Formula  Symmetry  Method  Remark  Highest zone-center phonon frequency [cm⁻¹]
FeHg₂Al₃Ga₃  P-62m  MACE-MPA-0 (machine-learned potential)  without LO-TO splitting  251